Computed values

tetragonal CuCr₂O₄ (I4₁/amd, No. 141) (start: r²SCAN+U) was studied in G0W0@r2SCAN+U with spin-orbit coupling, where its band gap by G0W0 from r2SCAN+U with spin-orbit coupling equals 1.51 eV and its splitting of the conduction edge between the spins by G0W0 from r2SCAN+U with spin-orbit coupling equals 1.68 eV.

Li3CrO4 (Pmn21) (start: r²SCAN+U) was studied in G0W0@r2SCAN+U with spin-orbit coupling, where its band gap by G0W0 from r2SCAN+U with spin-orbit coupling equals 2.65 eV and its splitting of the conduction edge between the spins by G0W0 from r2SCAN+U with spin-orbit coupling equals 0.74 eV.